DFT results

Calculations on NbWMo (space group Fmm2) with r2SCAN meta-GGA yield a calculated band gap E_g of 0.00 eV.
With DFT (PBE), we obtain for ZrTaW4N6 (space group P3m1) (biaxial ε_∥ = +1.5%, (0001) plane) a calculated band gap E_g of 0.00 eV.